Calculated properties

According to r2SCAN, a near-interface oxygen vacancy in the a-Al$_2$O$_3$/ZnO(11$\bar{2}$0) stack (distance to interface 2 = 3.5 Å, in a-Al$_2$O$_3$, Al coordination number 3) (remark: one site in one model; one charge is only metastable; a nearby site is lower; a lower state of another sort isn't counted; not converged with the cell's size; a lower structure may be missing; the same calculation in HSE06 missed its lab check) has an E(+2/+1) − E$_V$, with E$_V$ of ZnO of 2.02 eV.